{"formula": "hexagonal SrCo2Ga9", "sg": "P6/mmm, hexagonal", "case": "Fe replacing Co, on 1 of 4 sublattice sites", "xc": "WC", "mean density of states in a window of roughly ±0.4 eV centred on E_F [states/eV per atom]": 0.260}